Calculated properties

Ti$_{3}$CrCN (No. 38) (120° spiral spin structure) was studied in DFT-r2SCAN (remark: doubtful), where its energy relative to the ferromagnetically initialized state equals 10.51 meV per Cr atom.
HfCrAl$_{6}$ (No. 123) (120° spiral spin structure) was studied in SOGGA (remark: doubtful: it includes the strain energy of another functional's geometry), where its energy relative to the ferromagnetically initialized state equals 66.33 meV per Cr atom.
Within rVV10, Cr2CdC (Cm) (spins 120° spiral) (remark: doubtful: it includes the strain energy of another functional's geometry) is found to have an energy relative to the ferromagnetically initialized state of 0.236 meV per Cr atom.
CrNiSi (Pnma) (spins up-down-up-down) was studied in DFT-HSE06 (remark: doubtful: it includes the strain energy of another functional's geometry), where its energy relative to the ferromagnetically initialized state equals 87.64 meV per Cr atom.
Within DFT-r2SCAN, CrPd$_{6}$Zn (No. 123) (++− spin pattern) (remark: doubtful) is found to have an energy relative to the ferromagnetically initialized state of -49.20 meV per Cr atom.
Within M06-SX, CrAsSe (No. 29) (++−− spin pattern) (remark: doubtful: the k-mesh, or the interpolation on it, may be too coarse) is found to have an energy relative to the ferromagnetically initialized state of 27.36 meV per Cr atom.
Within DFT-PBEsol, LaCrC$_{2}$ (No. 38) (120° spiral spin structure) (remark: doubtful) is found to have an energy relative to the ferromagnetically initialized state of 74.74 meV per Cr atom.
Within DFT-HSE06, the calcium chromium cobalt carbide CaCrCoC2 (I-4m2, no. 119) (uud state) (remark: doubtful: it includes the strain energy of another functional's geometry) is found to have an energy relative to the ferromagnetically initialized state of 19.67 meV per Cr atom.